crystal & system & functional & remark & log10 of the uptake rate on Mo(110) over that on bare HfO2 (250 °C) & log10 of the uptake rate on Mo(110) over that on bare HfO2 (400 °C) \\
\hline
bare Mo(110) versus bare amorphous HfO2 & initial uptake of MoO2Cl2 after the inhibitor (dimethylamino)trimethylsilane (100 Pa; a layer with a one-molecule gap in each cell wherever it stays, which leaves bare HfO2 with none), gas-phase precursor at a pressure of 10 Pa & transition-state theory on optB88-vdW//r²SCAN+rVV10 (no better than guessing on published processes) & r2SCAN+rVV10 missed its lab check on sticking probabilities; first steps on ideal surfaces, not a film's selectivity; one patch of a glass that a learned potential made; this approach missed its lab check on selectivity; uptake on Mo(110) may be too high; uptake on bare HfO2 may be too high & 0.0 & 0.0 \\